{"formula": "ZrSiO4", "sg": "I41/amd", "case": "lanthanum substitutional on zirconium, overall spin moment 2 μB when the defect charge is +1, 1 μB when it is 0", "xc": "HISS", "remark": "the carrier changes its orbital on the way; from an extrapolated curve; such barriers missed their lab check, and real ones can be far lower", "classical capture barrier from the configuration-coordinate curves (hole capture at charge 0) [eV]": 0.11, "Marcus capture barrier (hole capture at charge 0) [eV]": 0.12}
{"formula": "Si–Si bond scission in SiH3-SiH3 (Si cluster model) by aqueous OH⁻", "case": "2 additional explicit water molecules, 1 M etchant, associative mechanism", "xc": "r²SCAN-D4/SMD//B3LYP-D4", "remark": "this method missed its lab check; in ωB97M-V/SMD it lies below a neighboring minimum, so is no barrier from that side", "Gibbs energy of the second transition state relative to the separated reactants (Si-Si breaks, 25 °C) [kJ/mol]": 30.4}
{"formula": "hydroxylated (001) surface of monoclinic ZrO2 with 7.5 bridging OH groups per nm²", "case": "band of the bend of OH bonded to two Zr (the 2nd highest in wavenumber of 4 such; 3 modes per cell) at the reacting site after the step O-H* + HfCl4 → O-HfCl3* + HCl, 1.1 nm² surface cell", "xc": "r²SCAN+rVV10", "remark": "not checked against measurements; the product may have lower forms", "infrared intensity (per cell, field normal to the surface) [km/mol]": 0.9}
{"formula": "excess Mo atom in non-crystalline GeO2", "case": "0 charge state, average over supercells", "xc": "r²SCAN+rVV10 on r²SCAN geometries", "remark": "not checked against measurements; a learned potential made the glass; a saddle is unconfirmed; a lower path may be missing", "barrier to migrate 10 Å from its lowest site [eV]": 4.08}
{"formula": "2×1-reconstructed (100) face of silicon with each row consisting of identically oriented NH2–Si–Si–H dimers", "case": "band of the Si-N stretch of NH2 bonded to Si (4 modes per cell) at the reacting site before the step N-H* + HfCl4 → N-HfCl3* + HCl, 1.2 nm² surface cell", "xc": "r²SCAN+rVV10", "mean length of the stretching bonds [Å]": 1.743, "Cartesian force constant between the bond's two atoms (along the bond) [eV/Å²]": 19.9}
{"formula": "one F atom replacing one O atom in a-InGaZnO4", "case": "O site with d(O–Zn) = 1.91 Å and d(O–In) = 2.09, 2.18, 2.27 Å in the defect-free cell", "xc": "HSE", "remark": "a learned potential made the glass; not checked against measurements; one site in one model", "Fermi level, counted upwards from the conduction band minimum, at which the ion takes two electrons and parts into a neutral O vacancy and a distant ion (charge +1) [eV]": 0.22}
{"formula": "Cl loss from cyclo[C(CH2CH3)(SiCl2)CHCHCHCH]* to the surface, giving cyclo[C(CH2CH3)(SiCl)CHCHCHCH]* + Cl*, on Co/Si-terminated CoSi2(110)", "xc": "r²SCAN+rVV10//rev-vdW-DF2", "remark": "not checked against measurements", "reaction energy (each species adsorbed separately) [eV]": 0.02}
{"formula": "amorphous In-Ga-Zn-O (In:Ga:Zn = 1:4:1)", "case": "O atom (bonded to 3 Ga; 3.75 Å from the defect) at an O vacancy holding two H (charge 0; as two H on metals; the missing O was bonded to 3 Ga; nearest metals Ga at 2.1 Å, Ga at 2.3 Å, Ga at 2.9 Å, Zn at 3.0 Å and Ga at 3.2 Å)", "xc": "r²SCAN", "remark": "such values missed their lab check; a learned potential made the glass; includes a lasting rearrangement of the glass", "quadrupole coupling C_Q of ¹⁷O [MHz]": 5.22, "field-gradient asymmetry η": 0.20}
{"formula": "non-crystalline HfO2 carrying 6.7 OH per nm² of surface", "case": "surface Hf atom (bonded to 6 O, and to Cl of the adsorbate; 1.3 Å below the adsorbate-free surface's top heavy atom) beside reacted SiMe2Cl2 (split into C2H6ClSi (on O) and Cl (on Hf)), coverage = 0.84/nm2", "xc": "HSE06 ΔSCF on r²SCAN+rVV10 geometries", "remark": "its lab check passed, but had no case like this; one small patch, and a learned potential made the glass; other products may be lower; less sure for a transition metal in a compound", "core-level Hf 4f7/2 binding-energy shift (relative to the substrate's own line) [eV]": 0.95}
{"formula": "monoclinic Ga2O3", "case": "bismuth substitutional on gallium, Ga site surrounded by 6 O atoms averaging 2.00 Å away, m_tot(q = +2) = 0 μB, m_tot(q = +1) = 1 μB", "xc": "HISS", "remark": "the host also self-traps holes; such barriers missed their lab check, and real ones can be far lower", "classical capture barrier from the configuration-coordinate curves (hole capture at charge +1) [eV]": 0.41, "Marcus capture barrier (hole capture at charge +1) [eV]": 0.32}
{"formula": "gaseous AsMe(NHtBu)", "case": "name: (tert-butylamido)(methyl)arsenic", "xc": "ωB97M-V//ωB97X-D3(BJ)", "remark": "not checked against measurements", "adiabatic electron affinity [eV]": 0.66}
{"formula": "reconstructed NH2-bearing α-cristobalite SiO2(101) carrying 4.9 adsorbed HF per nm²", "case": "1.63 nm² supercell", "xc": "r²SCAN+rVV10", "remark": "the surface is metastable, as it has a lower form", "mean Bader charge (added H bonded to 1 N) [e]": 0.43, "mean H-N bond length (added H bonded to 1 N) [Å]": 1.028}